Calculated properties

formula & symmetry & case & functional & remark & result \\
\hline
amorphous SiO2 film surface with an areal OH density of 4.1/nm² & - & reaction O-H* + HfCp2Cl2 → O-Hf(C5H5)2Cl* + HCl (HfCp2Cl2 = dichlorobis(cyclopentadienyl)hafnium) at a full inhibitor layer of acetic acid (bound by AcOH + OH* → C2H3O2* + H2O; 3.4 per nm²), 1.45 nm² supercell, gas pressure 10 Pa & transition-state theory on HSE06-D3(BJ)//r2SCAN+rVV10 & not checked against measurements; a spectator ligand has slipped on or left its metal; an unconfirmed saddle; one patch of a glass that a learned potential made; the slab has a lower form; with estimated vibrations & log10 k_fwd (k_fwd in s⁻¹, adsorbed reactant) at 250 °C -16.9 \\
amorphous In-Ga-Zn oxide (In:Ga:Zn = 1:1:4) & - & O atom (neighbours Zn at 1.95 Å (which has 4 O), Zn at 2.09 Å (4 O), Zn at 2.12 Å (5 O), In at 2.13 Å (5 O)), defect-free, quenched sample 1, 1 eV broadening, energy scale calibrated to ZnO's measured peak & r2SCAN with half a core hole & not checked against measurements; a learned potential made the glass & O K-edge peak absorption cross section (single peak) 1.41 Mb \\
bare α-Al2O3(0001) & - & surface Al atom (bonded to 3 O, and to N of the adsorbate; 0.3 Å above the adsorbate-free surface's top heavy atom) beside intact adsorbed SiH2(NEt2)2, coverage 0.73 per nm² & HSE06 ΔSCF on r2SCAN+rVV10 geometries & its lab check passed, but had no case like this; partly dissociated, with a bond stretched by over 18% & Al 2p3/2 BE shift from the substrate signal -0.84 eV \\
O-site N dopant in amorphous InGaZnO (In/Ga/Zn = 3/2/1) & - & on a fourfold O site with Ga (1.85, 1.97 Å) and In (2.25, 2.63 Å) neighbors in the pristine host, Fermi energy at the conduction band edge, with respect to ½N2 and ½O2 & DD-PBE0 & a learned potential made the glass; not checked against measurements, and a related check on crystals missed; one site in one model; includes a lasting rearrangement of the glass & defect formation energy, q = -1 2.95 eV \\
aqueous oxidation of the Si-Si bond of Si(SiH3)(NH2)(OH)-SiH3 (a cluster model of silicon with nitrogen) by HO2⁻ & - & 3 extra explicit H2O, [etchant] = 1 M, multistep oxidation pathway & ωB97M-V/SMD//B3LYP-D4 & this method missed its lab check & ΔG(separated reactants → reactant complex) at 25 °C -3.5 kJ mol⁻¹; ΔG of TS1 for Si-O bond formation at 25 °C with respect to the separate reactants 20.8 kJ mol⁻¹; Gibbs energy of the addition intermediate at 25 °C measured from the isolated reactants 1.0 kJ mol⁻¹; ΔG(TS2) vs. separated reactants (Si–O formation, Si–Si and O–O scission, H transfer, 25 °C) 17.0 kJ mol⁻¹; free energy of the product complex with respect to the isolated reactants at 25 °C -550.3 kJ mol⁻¹ \\
(110) surface of molybdenum with a 2×1 superstructure of oxygen in threefold hollows at half-monolayer coverage & - & Br atom (bonded to Hf) of intact adsorbed HfBr4, surface concentration Γ = 0.89 nm⁻² & PBEsol ΔSCF on r2SCAN+rVV10 geometries & its lab check passed, but had no case like this; partly dissociated, with a bond stretched by over 18% & Br 3d5/2 core-level binding energy (CLBE, Fermi-level reference, aligned to one measured peak) 69.05 eV \\
Gd,Ta-codoped polar orthorhombic Hf0.5Zr0.5O2 (Pca2₁) with 6.25% Gd and 6.25% Ta on the cation sites & - & cell and ions relaxed to zero stress, single Hf14Zr14Gd2Ta2O64 SQS cell & PBEsol & not checked against measurements & mean electronic dielectric constant 5.35 \\
an isolated pair of neutral Cl and Mn atoms & - & lowest electronic state found, relative to the separate atoms & scalar-relativistic ωB97M-V & not checked against measurements & interaction energy at a separation of 1.8 Å -1.644 eV; interaction energy at a separation of 2 Å -2.942 eV \\
the reaction Mo(NH2)(CO)4* → Mo(NH)(CO)4* + H* on Mo/N-terminated β-Mo2N(001) & - & - & RPBE//rev-vdW-DF2 & this method puts whole depositions too far uphill & reaction energy for separately adsorbed reactants and products 0.18 eV \\
the coincidence interface of Rh(111) with Ti(0001) & - & matched at 16:13 surface cells, rotated by 13.9°, Ti strained by 1.6% and 1.6% & r2SCAN+rVV10 & not checked against measurements; an idealized interface & W_sep, cleavage plane in Rh behind its interfacial layer 4.00 J m⁻² \\
isolated Cr atom on substrate-free 1H-MoSe2 single layer with two side-by-side through-thickness Se divacancies & - & where the adatom comes to rest & r2SCAN+rVV10 & this method missed its lab check & normal distance to the central plane of the 2D layer 1.70 Å \\
cubic W & Im-3m & vacancy-trapped nitrogen & PBEsol on rescaled r2SCAN geometries & not checked against measurements & log₁₀ cv for 50% N trapping at 100 °C (cv in vacancies per host atom) -34.9; log₁₀ cv for 50% N trapping at 400 °C (cv in vacancies per host atom) -19.4; log₁₀ cv for 50% N trapping at 800 °C (cv in vacancies per host atom) -12.3 \\